Simulation summary

dielectric-dependent r2SCAN hybrid on r2SCAN geometries predicts that interstitial N at the perfect screw dislocation in Ge (Fd-3m) (Burgers vector 1/2⟨110⟩, line along ⟨110⟩, core structure: glide set, reconstructed with a double period, one defect per 16.1 Å of line) (remark: the same calculation in r2SCAN missed its lab check in Si; an electronic state is unsure) has a defect–dislocation binding energy for q = -1, positive for attraction of 1.98 eV.
r²SCAN gives substitutional Zr on the Si site at a perfect screw dislocation in cubic silicon (Fd3̄m) (Burgers vector 1/2⟨110⟩, line along ⟨110⟩, core structure: glide set, reconstructed with a double period, one defect per 15.4 Å of line) (remark: this method missed its lab check) a defect–dislocation binding energy for q = 0, positive for attraction of 1.89 eV.
r²SCAN predicts that In on P's site at the In core of the 90° Shockley partial in InP (F-43m) (Burgers vector 1/6⟨112⟩, line along ⟨110⟩, glide plane (111), core structure: glide set, with the double-period reconstruction, one defect per 16.7 Å of line) (remark: this method missed its lab check in Si) has a defect–dislocation binding energy for q = 0, positive for attraction of 1.87 eV and a defect–dislocation binding energy for q = +1, positive for attraction of 1.98 eV.
r²SCAN gives Al substituting for Ga at the As core of a 90° Shockley partial in cubic gallium(III) arsenide (F4̄3m) (Burgers vector 1/6⟨112⟩, line along ⟨110⟩, glide plane (111), core structure: glide set, with the double-period reconstruction, one defect per 16.0 Å of line) (remark: this method missed its lab check in Si; only the best place tried, as it's hardly bound or is repelled) a defect–dislocation binding energy for q = 0, positive for attraction of 0.02 eV.
HSE06 on r2SCAN geometries predicts that interstitial helium at an a-type threading edge dislocation (TED) in hexagonal silicon carbide (P6₃mc) (4H form, slip vector 1/3⟨11-20⟩ on (11̄00), line sense along [0001], best core structure found by energy, defect repeat distance along the line 10.1 Å) (remark: the same calculation in r2SCAN missed its lab check in Si; may not be converged with the cell's size; a better reconstructed core would probably bind less) has a binding energy to the dislocation (positive = attractive) at a Fermi level 0.97 eV above the VBM of 1.51 eV and a binding energy to the dislocation (positive = attractive) at a Fermi level 1.89 eV above the VBM of 1.55 eV.